DFT results

HfO8SnTi2 in P3m1, no. 156 / HSE06 (remark: doubtful: it includes the strain energy of another functional's geometry) / mixing energy relative to HfTi3O8 and HfSn3O8 in the P3m1 structure -12.66 meV per atom